Within SevenNet-l3i5 (machine-learned potential), Ti2Te3Se3 (space group Pm) (remark: doubtful: it includes the strain energy of another functional's geometry) is found to have a mixing energy relative to TiSe3 and TiTe3 in the P21/m structure of -5.350 meV/atom.